{"formula": "monoclinic ZrEuSi2O7", "sg": "C2, No. 5", "case": "neutral V_{O} center", "xc": "r²SCAN", "vacancy-induced change in total magnetic moment [Bohr magnetons]": 0.00}
{"formula": "Cs2Na", "sg": "P42/mnm", "xc": "r²SCAN", "formation energy from the elements [eV per atom]": 0.08}
{"formula": "tetragonal Sr21Ba6O26", "sg": "I4mm, No. 107", "xc": "r²SCAN", "net magnetization [μB per atom]": 0.00}
{"formula": "CsTiTa2W8Si22N44", "sg": "Pm", "xc": "r²SCAN", "formation energy from the elements [eV per atom]": -1.14}
{"formula": "Ti2Pd2Pt", "sg": "Cmcm", "case": "(010) surface", "xc": "r²SCAN", "surface formation energy [J m⁻²]": 1.68}
{"formula": "tetragonal Bi2Ta4Hf2Na", "sg": "I4/mmm, No. 139", "case": "(001) surface", "xc": "PET-MAD, on structures that it relaxed and DFT didn't", "remark": "on (001), next to Hf and Ta", "MLIP energy of adjacent coadsorbed H2 fragments (MLIP-relaxed structures) [eV]": 0.11}
{"formula": "monoclinic Al2MnO5", "sg": "C2/c, No. 15", "case": "(10-1) surface", "xc": "r²SCAN", "remark": "may be polar", "surface formation energy [J m⁻²]": 1.66}
{"formula": "tetragonal ReCa9O9", "sg": "P4/nmm, No. 129", "xc": "r²SCAN", "E_surf for the lowest-energy termination of the most easily formed face [J m⁻²]": 0.77, "electron work function for the energetically most favorable surface orientation and termination [eV]": 0.98}
{"formula": "tetragonal InCsO2", "sg": "I-42d, No. 122", "xc": "HSE", "calculated direct band gap [eV]": 3.37, "calculated Eg^SOC [eV]": 3.37}
{"formula": "HfZrO4", "sg": "P-4m2", "case": "(103) surface", "xc": "r2SCAN+rVV10", "surface formation energy [J m⁻²]": 1.71}
{"formula": "hexagonal Nb6As5S4", "sg": "P-62m, No. 189", "xc": "B3LYP", "calculated bandgap [eV]": 0.00}
{"formula": "Mg8TiHg7", "sg": "R3m", "xc": "r²SCAN", "calculated bandgap [eV]": 0.00}
{"formula": "orthorhombic Al3SbTe2Se", "sg": "Pca21, No. 29", "xc": "HSE", "calculated bandgap [eV]": 2.51}
{"formula": "CaAlBO4", "sg": "P21", "xc": "r²SCAN", "net magnetization [μB per atom]": 0.00}
{"formula": "monoclinic AlGaCs2Te4", "sg": "C2/c, No. 15", "xc": "r2SCAN+rVV10", "D_calc [g cm⁻³]": 4.65, "decomposition energy ΔEd (compound minus competing phases) [meV/atom]": -5, "E_coh [eV per atom]": 3.25}
{"formula": "rhombohedral BiCa4O6", "sg": "R3, No. 146", "xc": "HSE", "calculated bandgap [eV]": 1.70}
{"formula": "hexagonal Ga5BeMg3", "sg": "P-62m, No. 189", "case": "(11-21) surface", "xc": "r²SCAN", "surface formation energy [J m⁻²]": 0.74}
{"formula": "monoclinic dibarium trisilicate", "sg": "P21/c, No. 14", "xc": "HSE", "calculated direct band gap [eV]": 6.23, "calculated Eg^SOC [eV]": 6.23, "D_calc [g cm⁻³]": 3.90, "decomposition energy ΔEd (compound minus competing phases) [meV/atom]": 13, "expt.": "density = 3.93 g/cm³"}
{"formula": "WSi2", "sg": "Fddd", "xc": "r²SCAN", "calculated bandgap [eV]": 0.00, "expt.": "WSi2 (hexagonal, P6222): band gap = 0.4 eV (film, resistivity vs temperature)"}
{"formula": "Ca2ZrO4", "sg": "Pbam", "case": "(110) surface", "xc": "r²SCAN", "surface formation energy [J m⁻²]": 1.27}
{"formula": "hexagonal Al5C3N", "sg": "P63/mmc, No. 194", "xc": "r²SCAN", "bulk modulus [GPa]": 180}
{"formula": "monoclinic Cd3Ba2O5", "sg": "C2/m, No. 12", "xc": "r²SCAN", "volume [Å³/atom]": 16.4}
{"formula": "rhombohedral barium hexafluoroiridate(IV)", "sg": "R-3, No. 148", "xc": "HSE", "calculated bandgap [eV]": 2.18}
{"formula": "hexagonal AlPt2Y", "sg": "P63/mmc, No. 194", "xc": "r²SCAN", "formation energy from the elements [eV per atom]": -1.26}